Formula, System, Method, Remark, Quadrupole coupling C_Q of ⁶⁷Zn [MHz]
non-crystalline Ga-Zn oxide of metal composition Ga:Zn = 1:5, "Zn atom (bonded to 4 O; 3.49 Å from the defect) at an O vacancy holding two H (charge +2; as one H on metal and a hydroxyl; the missing O was bonded to 4 Zn; nearest metals Zn at 1.9 Å, Zn at 2.0 Å, Zn at 2.4 Å, Zn at 2.7 Å and Zn at 3.5 Å)", HSE06 on r2SCAN geometries, "such values missed their lab check; a learned potential made the glass; the sign means little, as η is near 1", 13.2